DFT results

* ZrNiPt2 [P4/mmm]: r²SCAN ε′(633 nm) 15, imaginary part of the dielectric constant at a wavelength of 633 nm 36
* Ba2EuPaO6 [P21/c]: r²SCAN energy above the hull (EAH) 0.0 meV atom⁻¹, cohesive energy 6.42 eV/atom, density ρ 7.31 g/cm³, formation energy E_f calculated with spin–orbit coupling (SOC) -3.467 eV/atom
* D022 NbAl3 [I4/mmm]: r²SCAN principal component of the electric field gradient at the niobium site -8.81 ×10²¹ V/m², quadrupole asymmetry parameter for niobium 0.00, size of the Nb NMR quadrupolar coupling CQ 68.2 MHz, highest Nb NQR frequency 11.4 MHz
* ZnGa8Al2 [C2/m]: r²SCAN 3d-projected electron count per Zn site in the occupied bands 9.9, occupied Zn 3d band center relative to the Fermi level -7.96 eV, 4s-projected electron count per Ga site in the occupied bands 1.2, occupied Ga 4s band center relative to the Fermi level -5.66 eV, 4p-projected electron count per Ga site in the occupied bands 2.0, occupied Ga 4p band center relative to the Fermi level -4.13 eV
* Ag2TeCl6 [R-3]: r2SCAN shifted to the HSE06 gap with spin–orbit coupling lowest photon energy with direct absorption coefficient α_dir ≥ 1 μm⁻¹ 3.25 eV, calculated onset–gap separation (E_onset − E_gap) 0.11 eV, lowest photon energy with direct absorption coefficient α_dir ≥ 10 μm⁻¹ 3.28 eV, absorption coefficient at 589 nm from direct transitions 0.00 per μm, η_max of an ideal 0.5 μm thick solar cell (direct transitions only) 2.4 %
* Mg2Pt3Al [P-3m1]: r²SCAN average atomic basin volume of magnesium from Bader analysis 4.9 Å3, average atomic basin volume of platinum from Bader analysis 24.9 Å3, average atomic basin volume of aluminum from Bader analysis 5.5 Å3
* YPd7Sb2 [I4/mmm]: r²SCAN absorptive part ε2 of the interband dielectric function averaged from 800 to 2500 nm 27
* CePuO5 [C2/c]: r²SCAN DOS effective mass md* of the conduction band 13 m0, effective density of states in the conduction band at 300 K 1.2e+21 cm^-3, energy offset of the next same-spin conduction band 0.00 eV, absolute energy difference between the majority- and minority-spin conduction band edges 0.30 eV, effective mass (holes) 3.8 m0, hole DOS effective mass 2.4 m0
* CdTlSb [Pnma]: r2SCAN+rVV10 bulk/shear modulus ratio 3.37, speed of sound (longitudinal) 2.64 km s⁻¹, S-wave velocity VS 1.22 km s⁻¹, mean sound velocity vm 1.37 km s⁻¹, Debye temperature 133 K, theoretical minimum κL 0.30 W/m-K
* Sn2SbSe6 [C2/m]: r2SCAN+rVV10 R(450 nm) 34 %, R(550 nm) 30 %, R(633 nm) 27 %, R(650 nm) 27 %
* TmPtSi [Pnma]: r²SCAN bulk modulus B0 149 GPa
* Hf3Fe2Pd2As4 [Pm]: r²SCAN Hf 5d PDOS at EF (states/eV/Hf atom) 0.23, Fe 3d PDOS at EF (states/eV/Fe atom) 0.27, Pd 4d PDOS at EF (states/eV/Pd atom) 0.077, As 4s PDOS at EF (states/eV/As atom) 0.005, As 4p PDOS at EF (states/eV/As atom) 0.062